1. MnNiS<sub>2</sub> (R-3m): r2SCAN computed E<sub>gap</sub> 0.0 eV